With HSE, we obtain for Rb6Na4Cu2BiSb3 (R-3m) a calculated Eg^SOC of 0.95 eV.
Calculations on the (100) surface of Ge3Mo2O12 (P21/c) with HSE06, as a correction to r2SCAN+rVV10 yield a HSE06 depth of the valence band maximum below the vacuum level of 8.85 eV and a HSE06 electron affinity of 6.44 eV.
With r²SCAN, we obtain for Mg25Al2O28 (R-3m) a magnetization M of 0.00 Bohr magnetons per atom.
With r²SCAN, we obtain for Ta8W7Au6 (I4/mmm) a cell volume per atom of 16.9 Å3/atom.
With optB86b-vdW, we obtain for K3NaCu4Se4 (P4mm) a calculated Eg of 0.00 eV.
Calculations on a (001)-oriented orthorhombic Mo2GeB2 surface (Pmmn) (slab: large) with BEEF-vdW, on RPBE's structures (remark: relaxed again to a c axis 17% longer than its try's) yield a ΔE_CO* (BEEF-vdW) of -0.06 eV.
With r²SCAN, we obtain for monoclinic KNa3B3C21 (Cm) a calculated Eg of 0.00 eV.
With HSE, we obtain for trigonal SrPbTe2 (P-3m1) a calculated minimum direct band gap of 1.60 eV and a calculated Eg^SOC of 0.72 eV.
Calculations on Ir8Zn24B (P-1) with r²SCAN yield a magnetization M of 0.00 Bohr magnetons per atom.
Calculations on Ba2Sr3Rh9P7 (P-6) with r²SCAN yield a calculated Eg of 0.00 eV.
With r²SCAN, we obtain for the (110) surface of Fe22GaB6 (Fm-3m) a surface energy per unit area of 2.47 J m⁻².
With r²SCAN, we obtain for triclinic Hf6O11F2 (P-1) a cell volume per atom of 11.5 Å3/atom.